First-principles data

crystal & case & theory & remark & number of broken back bonds per cell \\
\hline
initially bare Ag(111), after adsorbing 20.8 H per nm² & 0.86 nm² cell & r2SCAN+rVV10 & a rebuilt layer, which a real surface needn't reach & 21 \\
Ge(111) bearing one Cl per top Ge atom, following adsorption of 1.6 Cl per nm² & A = 1.25 nm² per surface cell & r2SCAN+rVV10 & a rebuilt layer, which a real surface needn't reach & 1 \\
O-covered ZrN(100) at a coverage of 9.5 O atoms/nm², starting from the clean surface & A = 0.84 nm² per surface cell & r2SCAN+rVV10 & a rebuilt layer, which a real surface needn't reach; the slab may be too thin & 21 \\
S-adsorbed Ru(10-10) (θ = 6.5 S/nm², initially adsorbate-free surface) & A = 0.92 nm² per surface cell & r2SCAN+rVV10 & r2SCAN+rVV10's magnetism here may be an artefact & 0 \\
O-adsorbed Nb(110) (θ = 3.3 O/nm², initially adsorbate-free surface) & A = 0.92 nm² per surface cell & r2SCAN+rVV10 & - & 0 \\
AlN(0001) after 4.0 HF per nm² adsorb on a surface having three Al–OH and one Al–H₂O per four top-layer Al atoms & A = 1.00 nm² per surface cell & r2SCAN+rVV10 & a rebuilt layer, which a real surface needn't reach; the polar slab has an unscreened field; the starting surface has a lower form & 9 \\
F-substituted SrO-terminated tetragonal SrTiO₃(001), initially bare, with 5.0 O per nm² each swapped for 2 F & A = 1.21 nm² per surface cell & r2SCAN+rVV10 & a rebuilt layer, which a real surface needn't reach & 13 \\
fluorinated anatase TiO₂(001) (F_term = 4.7 nm⁻²) after exchanging 3.1 O nm⁻² for 2 F each & A = 1.28 nm² per surface cell & r2SCAN+rVV10 & a rebuilt layer, which a real surface needn't reach & 1 \\
hydroxyl-terminated monoclinic ZrO₂(-111) with 4.5 bridging OH/nm², loaded with 0.8 HCl/nm² & A = 1.33 nm² per surface cell & r2SCAN+rVV10 & a rebuilt layer, which a real surface needn't reach & 3 \\
Cl-adsorbed Au(100) (θ = 3.0 Cl/nm², initially adsorbate-free surface) & A = 1.34 nm² per surface cell & r2SCAN+rVV10 & - & 0 \\
O-adsorbed Ir(111) (θ = 7.9 O/nm², initially adsorbate-free surface) & A = 0.76 nm² per surface cell & r2SCAN+rVV10 & - & 0 \\
initially bare α-Al2O3(1-102), after adsorbing 1.6 HBr per nm² & 1.22 nm² cell & r2SCAN+rVV10 & - & 0 \\
a rearranged form of α-cristobalite SiO2(101) with NH2, after adsorbing 0.6 HF per nm² & 1.63 nm² cell & r2SCAN+rVV10 & the surface is metastable, as it has a lower form & 0 \\
4H-SiC(11-20), clean before adsorbing 14.9 F nm⁻² & A = 1.07 nm² per surface cell & r2SCAN+rVV10 & a rebuilt layer, which a real surface needn't reach & 10 \\